Relaxed structures from a DFT study of SiHI2 adsorbed on Ru/Si-terminated CsCl-type RuSi(110) precovered with 7.2 Cl per nm²

They can include metastable forms and reference structures, such as a clean host or a free molecule. Learned potentials proposed many of the starting structures, and made any amorphous part.

A slab (Cl7HI2Ru32Si33), relaxed in rev-vdW-DF2 with the first 32 atoms held:
75
Lattice="10.1525 0 0 -3.3842 9.5719 0 0 0 22.5" pbc="T T F"
Ru 0.846 1.196 6
Si 3.384 1.196 6
Ru 5.922 1.196 6
Si 8.46 1.196 6
Si 0 3.59 6
Ru 2.538 3.59 6
Si 5.076 3.59 6
Ru 7.614 3.59 6
Ru -0.846 5.982 6
Si 1.692 5.982 6
Ru 4.23 5.982 6
Si 6.768 5.982 6
Si -1.692 8.375 6
Ru 0.846 8.375 6
Si 3.384 8.375 6
Ru 5.922 8.375 6
Si 0 0 8.072
Ru 2.538 0 8.072
Si 5.076 0 8.072
Ru 7.614 0 8.072
Ru -0.846 2.393 8.072
Si 1.692 2.393 8.072
Ru 4.23 2.393 8.072
Si 6.768 2.393 8.072
Si -1.692 4.786 8.072
Ru 0.846 4.786 8.072
Si 3.384 4.786 8.072
Ru 5.922 4.786 8.072
Ru -2.538 7.179 8.072
Si 0 7.179 8.072
Ru 2.538 7.179 8.072
Si 5.076 7.179 8.072
Ru 0.849 8.399 10.032
Ru 0.821 1.215 10.094
Ru 5.926 1.2 10.098
Ru 7.641 3.545 10.086
Ru 2.504 3.621 10.08
Ru -0.834 5.935 10.053
Ru 4.247 5.971 10.091
Ru 5.931 8.389 10.092
Si 3.376 1.248 10.165
Si 8.448 1.179 10.21
Si -0.015 3.568 10.236
Si 5.099 3.622 10.178
Si 1.642 5.979 10.198
Si 6.832 5.998 10.172
Si 3.352 8.335 10.157
Si -1.63 8.384 10.189
Ru 2.616 0.082 12.113
Ru 4.218 2.541 12.097
Ru 6.004 4.874 12.103
Ru 2.412 7.136 12.117
Ru -2.371 7.234 12.103
Si 5.087 7.164 12.103
Si 1.64 9.49 12.117
Ru 4.153 9.466 12.148
Ru 9.252 2.309 12.248
Si 6.747 2.358 12.323
Ru 0.792 4.705 12.324
Si 6.696 9.53 12.336
Si 1.709 2.417 12.402
Si 3.34 4.795 12.405
Si -1.66 4.889 12.415
Si 0.051 7.252 12.936
Cl 2.285 1.252 14.302
Cl 5.45 2.305 14.254
Cl 3.506 6.145 14.259
Cl 6.98 8.333 14.256
Cl 7.184 5.014 14.355
Cl 3.855 9.29 14.5
Si 0.513 4.371 14.737
I 9.219 2.24 14.973
Cl 0.206 7.715 14.998
H -0.434 5.251 15.469
I 2.179 3.969 16.564

A slab (Cl7HI2Ru32Si33), relaxed in rev-vdW-DF2 with the first 32 atoms held:
75
Lattice="10.1525 0 0 -3.3842 9.5719 0 0 0 22.5" pbc="T T F"
Ru 0.846 1.196 6
Si 3.384 1.196 6
Ru 5.922 1.196 6
Si 8.46 1.196 6
Si 0 3.59 6
Ru 2.538 3.59 6
Si 5.076 3.59 6
Ru 7.614 3.59 6
Ru -0.846 5.982 6
Si 1.692 5.982 6
Ru 4.23 5.982 6
Si 6.768 5.982 6
Si -1.692 8.375 6
Ru 0.846 8.375 6
Si 3.384 8.375 6
Ru 5.922 8.375 6
Si 0 0 8.072
Ru 2.538 0 8.072
Si 5.076 0 8.072
Ru 7.614 0 8.072
Ru -0.846 2.393 8.072
Si 1.692 2.393 8.072
Ru 4.23 2.393 8.072
Si 6.768 2.393 8.072
Si -1.692 4.786 8.072
Ru 0.846 4.786 8.072
Si 3.384 4.786 8.072
Ru 5.922 4.786 8.072
Ru -2.538 7.179 8.072
Si 0 7.179 8.072
Ru 2.538 7.179 8.072
Si 5.076 7.179 8.072
Ru 5.937 1.194 10.032
Ru 0.836 8.393 10.024
Ru 0.799 1.225 10.098
Si 3.388 1.221 10.121
Ru 2.476 3.634 10.128
Ru 7.635 3.601 10.098
Ru -0.844 5.955 10.066
Si 3.378 8.368 10.109
Ru 5.955 8.355 10.101
Si 8.432 1.216 10.223
Si -0.026 3.587 10.215
Si 5.152 3.578 10.206
Ru 4.289 5.904 10.18
Si 1.618 6.023 10.193
Si 6.816 5.971 10.222
Si -1.652 8.361 10.193
Ru 4.278 2.393 12.047
Si 5.053 0.018 12.072
Ru 2.586 0.074 12.063
Ru 2.487 7.246 12.075
Ru 4.183 9.492 12.085
Si 3.174 4.832 12.201
Si 5.165 7.14 12.153
Ru -2.408 7.228 12.151
Si 10.128 0.017 12.279
Ru 9.271 2.351 12.274
Si 1.638 2.457 12.276
Si -1.681 4.787 12.256
Ru 0.765 4.82 12.324
Ru 6.026 4.777 12.316
Si 6.666 2.14 12.824
Si 0.126 7.33 12.878
Cl 4.288 4.589 14.093
Cl 4.001 7.827 14.117
Cl 2.626 1.628 14.179
Cl -2.998 8.528 14.28
Cl 7.343 5.052 14.368
Si 0.527 4.631 14.717
Cl 6.139 1.783 14.873
Cl 0.331 7.858 14.941
I -0.64 2.304 15.005
H -0.546 5.358 15.435
I 2.164 4.618 16.611

A slab (Cl7HI2Ru32Si33), relaxed in rev-vdW-DF2 with the first 32 atoms held:
75
Lattice="10.1525 0 0 -3.3842 9.5719 0 0 0 22.5" pbc="T T F"
Ru 0.846 1.196 6
Si 3.384 1.196 6
Ru 5.922 1.196 6
Si 8.46 1.196 6
Si 0 3.59 6
Ru 2.538 3.59 6
Si 5.076 3.59 6
Ru 7.614 3.59 6
Ru -0.846 5.982 6
Si 1.692 5.982 6
Ru 4.23 5.982 6
Si 6.768 5.982 6
Si -1.692 8.375 6
Ru 0.846 8.375 6
Si 3.384 8.375 6
Ru 5.922 8.375 6
Si 0 0 8.072
Ru 2.538 0 8.072
Si 5.076 0 8.072
Ru 7.614 0 8.072
Ru -0.846 2.393 8.072
Si 1.692 2.393 8.072
Ru 4.23 2.393 8.072
Si 6.768 2.393 8.072
Si -1.692 4.786 8.072
Ru 0.846 4.786 8.072
Si 3.384 4.786 8.072
Ru 5.922 4.786 8.072
Ru -2.538 7.179 8.072
Si 0 7.179 8.072
Ru 2.538 7.179 8.072
Si 5.076 7.179 8.072
Ru 5.938 1.208 10.02
Ru 0.837 1.21 10.099
Ru 2.518 3.624 10.08
Si 5.087 3.575 10.114
Ru 7.648 3.571 10.101
Ru 4.195 6.042 10.127
Ru 0.828 8.347 10.088
Si 3.336 8.407 10.111
Si 3.4 1.191 10.173
Si 8.444 1.17 10.175
Si -0.001 3.55 10.169
Ru -0.848 5.969 10.191
Si 1.689 5.989 10.208
Si 6.812 5.964 10.187
Si -1.687 8.392 10.23
Ru 5.982 8.357 10.167
Ru 4.262 2.421 12.043
Ru 2.609 0.07 12.148
Ru 5.857 4.767 12.058
Si 5.187 7.057 12.138
Ru 4.068 9.489 12.08
Si -0.01 0.045 12.246
Si 6.785 2.247 12.238
Ru 9.273 2.326 12.198
Si 3.39 4.747 12.158
Si 8.491 4.685 12.238
Si 0.005 7.317 12.186
Ru 0.878 4.687 12.258
Ru -2.5 7.179 12.285
Ru 2.397 7.171 12.332
Si 1.695 2.415 12.411
Si 5.027 0.003 12.839
H 0.603 4.558 13.959
Cl 4.153 7.806 14.021
Cl 5.866 3.17 14.111
Cl 7.982 5.528 14.227
Cl 2.255 1.509 14.342
Si 1.55 5.939 14.269
Cl 7.041 8.638 14.265
Cl 9.138 2.294 14.575
Cl 5.212 0.209 14.94
I 3.313 4.83 15.666
I 0.215 6.942 16.103

A slab (Cl7HI2Ru32Si33), relaxed in rev-vdW-DF2 with the first 32 atoms held:
75
Lattice="10.1525 0 0 -3.3842 9.5719 0 0 0 22.5" pbc="T T F"
Ru 0.846 1.196 6
Si 3.384 1.196 6
Ru 5.922 1.196 6
Si 8.46 1.196 6
Si 0 3.59 6
Ru 2.538 3.59 6
Si 5.076 3.59 6
Ru 7.614 3.59 6
Ru -0.846 5.982 6
Si 1.692 5.982 6
Ru 4.23 5.982 6
Si 6.768 5.982 6
Si -1.692 8.375 6
Ru 0.846 8.375 6
Si 3.384 8.375 6
Ru 5.922 8.375 6
Si 0 0 8.072
Ru 2.538 0 8.072
Si 5.076 0 8.072
Ru 7.614 0 8.072
Ru -0.846 2.393 8.072
Si 1.692 2.393 8.072
Ru 4.23 2.393 8.072
Si 6.768 2.393 8.072
Si -1.692 4.786 8.072
Ru 0.846 4.786 8.072
Si 3.384 4.786 8.072
Ru 5.922 4.786 8.072
Ru -2.538 7.179 8.072
Si 0 7.179 8.072
Ru 2.538 7.179 8.072
Si 5.076 7.179 8.072
Ru 4.229 5.965 10.034
Ru 5.934 8.387 10.014
Ru 0.871 1.235 10.104
Ru 5.911 1.186 10.113
Ru 7.646 3.539 10.087
Ru 2.527 3.598 10.114
Si 5.075 3.579 10.145
Ru -0.835 5.946 10.106
Si 1.705 5.999 10.147
Si 6.749 6.012 10.145
Ru 0.763 8.384 10.129
Si 3.435 8.37 10.141
Si 3.365 1.191 10.223
Si 8.518 1.159 10.23
Si -0.018 3.586 10.192
Si -1.737 8.414 10.234
Ru 5.902 4.785 12.027
Ru 2.559 7.199 12.049
Ru 4.244 2.427 12.141
Si 3.372 4.826 12.147
Ru 7.53 7.169 12.099
Ru 4.267 9.493 12.132
Si 5.098 0.013 12.204
Si 1.594 2.429 12.191
Si 6.846 2.387 12.195
Ru 0.876 4.803 12.241
Ru 2.509 0.004 12.265
Ru 9.291 2.412 12.274
Si -1.65 4.809 12.298
Si 0.026 7.107 12.276
Si 5.059 7.153 12.601
Si 6.65 9.403 12.899
Cl 2.567 1.723 14.153
Cl 5.786 2.959 14.169
Cl 7.772 5.779 14.235
Cl 2.829 9.391 14.225
Cl -0.179 8.151 14.267
Si 0.801 4.764 14.639
Cl 4.578 6.633 14.628
I -0.833 2.75 15.008
Cl 6.769 9.104 14.998
H 0.085 5.811 15.418
I 2.555 4.277 16.363

A slab (Cl7HI2Ru32Si33), relaxed in rev-vdW-DF2 with the first 32 atoms held:
75
Lattice="10.1525 0 0 -3.3842 9.5719 0 0 0 22.5" pbc="T T F"
Ru 0.846 1.196 6
Si 3.384 1.196 6
Ru 5.922 1.196 6
Si 8.46 1.196 6
Si 0 3.59 6
Ru 2.538 3.59 6
Si 5.076 3.59 6
Ru 7.614 3.59 6
Ru -0.846 5.982 6
Si 1.692 5.982 6
Ru 4.23 5.982 6
Si 6.768 5.982 6
Si -1.692 8.375 6
Ru 0.846 8.375 6
Si 3.384 8.375 6
Ru 5.922 8.375 6
Si 0 0 8.072
Ru 2.538 0 8.072
Si 5.076 0 8.072
Ru 7.614 0 8.072
Ru -0.846 2.393 8.072
Si 1.692 2.393 8.072
Ru 4.23 2.393 8.072
Si 6.768 2.393 8.072
Si -1.692 4.786 8.072
Ru 0.846 4.786 8.072
Si 3.384 4.786 8.072
Ru 5.922 4.786 8.072
Ru -2.538 7.179 8.072
Si 0 7.179 8.072
Ru 2.538 7.179 8.072
Si 5.076 7.179 8.072
Ru 5.877 8.37 10.034
Ru 0.86 1.221 10.062
Ru 5.973 1.201 10.097
Si -0.01 3.547 10.144
Ru 2.54 3.584 10.085
Ru 7.668 3.572 10.114
Ru -0.852 6.014 10.095
Ru 4.192 5.976 10.09
Ru 0.876 8.382 10.079
Si 8.472 1.117 10.238
Si 3.429 1.204 10.173
Si 5.117 3.607 10.179
Si 1.681 5.986 10.15
Si 6.743 6.04 10.177
Si -1.722 8.429 10.191
Si 3.378 8.358 10.232
Ru 2.588 0.06 12.116
Ru 4.279 2.487 12.115
Ru 0.715 4.662 12.134
Si 3.322 4.75 12.142
Ru 6.005 4.839 12.109
Si 8.415 4.819 12.122
Ru -2.592 7.333 12.096
Si 1.744 2.34 12.177
Ru 2.448 7.068 12.196
Ru 9.359 2.241 12.277
Si -0.047 7.094 12.325
Ru 4.162 9.513 12.263
Si 6.843 2.397 12.37
Si 1.679 9.498 12.383
Si 5.102 7.217 12.514
Si 0.091 0.012 12.963
H 9.277 2.213 13.967
Si 0.088 3.674 14.233
Cl -1.234 6.974 14.222
Cl 3.903 0.029 14.293
Cl 5.672 2.712 14.277
Cl 5.448 6.106 14.404
Cl 2.209 6.699 14.524
Cl 3.962 9.567 14.608
Cl -3.057 9.488 15.044
I 2.106 2.994 15.56
I 8.623 4.094 16.076

A slab (Cl7Ru32Si32), relaxed in rev-vdW-DF2 with the first 32 atoms held:
71
Lattice="10.1525 0 0 -3.3842 9.5719 0 0 0 22.5" pbc="T T F"
Ru 0.846 1.196 6
Si 3.384 1.196 6
Ru 5.922 1.196 6
Si 8.46 1.196 6
Si 0 3.59 6
Ru 2.538 3.59 6
Si 5.076 3.59 6
Ru 7.614 3.59 6
Ru -0.846 5.982 6
Si 1.692 5.982 6
Ru 4.23 5.982 6
Si 6.768 5.982 6
Si -1.692 8.375 6
Ru 0.846 8.375 6
Si 3.384 8.375 6
Ru 5.922 8.375 6
Si 0 0 8.072
Ru 2.538 0 8.072
Si 5.076 0 8.072
Ru 7.614 0 8.072
Ru -0.846 2.393 8.072
Si 1.692 2.393 8.072
Ru 4.23 2.393 8.072
Si 6.768 2.393 8.072
Si -1.692 4.786 8.072
Ru 0.846 4.786 8.072
Si 3.384 4.786 8.072
Ru 5.922 4.786 8.072
Ru -2.538 7.179 8.072
Si 0 7.179 8.072
Ru 2.538 7.179 8.072
Si 5.076 7.179 8.072
Ru 5.933 1.185 10.041
Ru -0.866 5.986 10.032
Ru 0.835 8.407 10.034
Ru 0.846 1.213 10.067
Ru 2.548 3.618 10.084
Ru 7.611 3.618 10.056
Si 3.369 8.356 10.126
Ru 5.953 8.37 10.094
Si 3.392 1.23 10.166
Si 8.432 1.205 10.2
Si -0.021 3.581 10.165
Si 5.145 3.574 10.209
Ru 4.304 5.925 10.19
Si 1.592 6.002 10.179
Si 6.822 5.969 10.232
Si -1.651 8.379 10.203
Si 5.034 0.026 12.113
Ru 2.579 0.079 12.12
Ru 4.345 2.417 12.1
Ru 9.249 2.366 12.14
Ru 0.753 4.741 12.134
Si 3.146 4.827 12.148
Ru -2.418 7.235 12.145
Ru 2.439 7.227 12.09
Ru 4.18 9.459 12.095
Si 5.171 7.123 12.167
Si 10.099 0.023 12.325
Ru 6.041 4.783 12.311
Si 1.585 2.385 12.396
Si -1.674 4.753 12.395
Si 6.76 2.143 12.825
Si 0.069 7.195 12.866
Cl 4.183 4.346 14.074
Cl 3.916 7.689 14.12
Cl 2.335 1.473 14.34
Cl 7.065 8.484 14.304
Cl 7.423 5.009 14.421
Cl 6.647 1.822 14.922
Cl 0.172 7.183 14.975
